We ran HSE on tetragonal Be2SnSiAs4 [I-4] and found that its formation energy is -0.3 eV per atom.

When rhombohedral LaPtCuGa [R3m] is calculated with r²SCAN, the formation energy is -0.7 eV per atom.